Computed values

Calculations on the reaction RuCp2 → C10H9Ru* + H* (by C-H scission; RuCp2 = bis(cyclopentadienyl)ruthenium) on pristine NiAl(110) (cell footprint 0.92 nm², gas pressure set to 10 Pa) with transition-state theory on optB88-vdW//r2SCAN+rVV10 (remark: r2SCAN+rVV10 missed its lab check on sticking probabilities; assumes that the H is carried off) yield a log10 of the net turnover frequency in s⁻¹ at 150 °C, neglecting competing reactions of -2.3, a log10 of the net turnover frequency in s⁻¹ at 250 °C, neglecting competing reactions of -1.8, a log10 of the net turnover frequency in s⁻¹ at 350 °C, neglecting competing reactions of -1.4 and a log10 of the net turnover frequency in s⁻¹ at 450 °C, neglecting competing reactions of -1.1.